{"compound": "GeSi2O6", "space_group": "C222", "system": "-1.5% biaxial strain in the (001) plane", "method": "DFT (LDA)", "energy relative to the unstrained structure [meV per atom]": 2.143, "average of the two in-plane principal stresses (tension taken as positive) [GPa]": -1.613}
{"compound": "ordered W0.25Mo0.75C", "space_group": "Pmm2", "system": "under biaxial strain of +1.6% in the (001) plane", "method": "SevenNet-0 (machine-learned potential)", "energy relative to the unstrained structure [meV per atom]": 9.500, "average of the two in-plane principal stresses (tension taken as positive) [GPa]": 8.690}
{"compound": "Zr3NbC4", "space_group": "R-3m", "system": "under biaxial strain of +0.5% in the (0001) plane", "method": "PET-OMAD-S (machine-learned potential)", "energy relative to the unstrained structure [meV per atom]": 0.815, "average of the two in-plane principal stresses (tension taken as positive) [GPa]": 2.123}
{"compound": "ordered Hf0.25Ti0.75O2", "space_group": "Immm", "system": "under biaxial strain of +2.4% in the (001) plane", "method": "PET-MAD-S 1.6 (machine-learned potential)", "energy relative to the unstrained structure [meV per atom]": 22.68, "average of the two in-plane principal stresses (tension taken as positive) [GPa]": 13.30}
{"compound": "Pd6GeSi2", "space_group": "P-6", "system": "ε_[0001] = -1%, uniaxial", "method": "SCAN", "energy relative to the unstrained structure [meV per atom]": 0.347, "σ_uniaxial (tensile > 0) [GPa]": -0.727}
{"compound": "MoSTe", "space_group": "P3m1", "system": "+2% biaxial strain in the (0001) plane", "method": "rVV10", "energy relative to the unstrained structure [meV per atom]": 9.993, "average of the two in-plane principal stresses (tension taken as positive) [GPa]": 3.489}
{"compound": "zinc-blende GaAs", "system": "under biaxial strain of +1.5% in the (110) plane", "method": "r²SCAN+D3(BJ)", "energy relative to the unstrained structure [meV per atom]": 5.118, "average of the two in-plane principal stresses (tension taken as positive) [GPa]": 2.412}
{"compound": "TiPtSi", "space_group": "Pnma", "system": "(010)-plane biaxial strain: +2%, cell clamped out of plane", "method": "DFT-PBEsol", "energy relative to the unstrained structure [meV per atom]": 16.27, "average of the two in-plane principal stresses (tension taken as positive) [GPa]": 8.537}
{"compound": "Zr2Fe3Ge", "space_group": "P63/mmc", "system": "-3.6% biaxial strain in the (0001) plane, other dimensions held", "method": "DFT-r2SCAN", "remark": "doubtful", "energy relative to the unstrained structure [meV per atom]": 49.53, "average of the two in-plane principal stresses (tension taken as positive) [GPa]": -16.19}
{"compound": "ordered HfSn0.5Si0.5O4", "space_group": "I-4m2", "system": "under biaxial strain of +1% in the (001) plane", "method": "DFT-r2SCAN", "energy relative to the unstrained structure [meV per atom]": 2.466, "average of the two in-plane principal stresses (tension taken as positive) [GPa]": 3.633}
{"compound": "double perovskite LiLa2RuO6", "system": "under biaxial strain of +0.75% in the (100) plane", "method": "PET-OMat-S (machine-learned potential)", "remark": "not the ground state", "energy relative to the unstrained structure [meV per atom]": 0.778, "average of the two in-plane principal stresses (tension taken as positive) [GPa]": 1.319}
{"compound": "FePt2Ni", "space_group": "P4/mmm", "system": "+1.5% shear strain between [100] and [001]", "method": "EAM (force field)", "energy relative to the unstrained structure [meV per atom]": 0.779, "shear component of the stress tensor [GPa]": 1.308}
{"compound": "Au5Sn", "space_group": "R32", "system": "-0.8% biaxial strain in the (10-10) plane", "method": "DFT (LDA)", "remark": "doubtful", "energy relative to the unstrained structure [meV per atom]": 1.258}
{"compound": "Cu2WS4", "system": "sheet, +2% biaxial strain in its plane", "method": "PET-OMat-S (machine-learned potential)", "energy relative to the unstrained structure [meV per atom]": 5.985, "mean in-plane stress (σ_xx + σ_yy)/2 (negative in compression) [N/m]": 1.079}
{"compound": "berlinite AlPO4", "space_group": "P3221", "system": "+6.75% shear strain between [0001] and [11-20]", "method": "CHGNet 0.3.0 (machine-learned potential)", "energy relative to the unstrained structure [meV per atom]": 5.853, "shear component of the stress tensor [GPa]": 1.823}
{"compound": "ordered In0.625Ga0.375N", "space_group": "P-4", "system": "(001)-plane biaxial strain: +1%, cell clamped out of plane", "method": "PET-OMAD-S (machine-learned potential)", "energy relative to the unstrained structure [meV per atom]": 2.616, "average of the two in-plane principal stresses (tension taken as positive) [GPa]": 3.011}
{"compound": "C", "space_group": "Fmmm", "system": "-1% uniaxial strain along [100]", "method": "DFT (LDA)", "energy relative to the unstrained structure [meV per atom]": 3.419, "σ_uniaxial (tensile > 0) [GPa]": -11.03}
{"compound": "ordered In0.5Ga0.5N", "space_group": "P3m1", "system": "under biaxial strain of -1% in the (0001) plane", "method": "GFN1-xTB (tight binding)", "energy relative to the unstrained structure [meV per atom]": 1.468, "average of the two in-plane principal stresses (tension taken as positive) [GPa]": -1.633}
{"compound": "eta2-AlCu", "space_group": "C2/m", "system": "under biaxial strain of +2.4% in the (100) plane", "method": "PET-OMat-S (machine-learned potential)", "energy relative to the unstrained structure [meV per atom]": 10.24, "average of the two in-plane principal stresses (tension taken as positive) [GPa]": 4.709}
{"compound": "ordered CdS0.75Se0.25", "space_group": "C2/m", "system": "(001)-plane biaxial strain: -1.5%, cell clamped out of plane", "method": "DFT-r2SCAN", "remark": "doubtful", "energy relative to the unstrained structure [meV per atom]": 6.411}
{"compound": "BaCa2PbO", "space_group": "P4/mmm", "system": "(100)-plane biaxial strain: +1%, cell clamped out of plane", "method": "DFT-PBE", "energy relative to the unstrained structure [meV per atom]": 1.418, "average of the two in-plane principal stresses (tension taken as positive) [GPa]": 0.939}
{"compound": "SrPbTi2O6", "space_group": "I4mm", "system": "ε_[001] = -1.5%, uniaxial", "method": "DFT-PBEsol", "energy relative to the unstrained structure [meV per atom]": 0.903, "σ_uniaxial (tensile > 0) [GPa]": -1.601}
{"compound": "Au3Ag3Sn2", "space_group": "Pmm2", "system": "ε_[010] = -0.8%, uniaxial", "method": "DFT-PBEsol", "energy relative to the unstrained structure [meV per atom]": 0.428, "σ_uniaxial (tensile > 0) [GPa]": -0.728}
{"compound": "baddeleyite-type TiO2", "space_group": "P21/c", "system": "under biaxial strain of +1.6% in the (001) plane", "method": "DFT-PBEsol", "energy relative to the unstrained structure [meV per atom]": 5.677, "average of the two in-plane principal stresses (tension taken as positive) [GPa]": 6.104}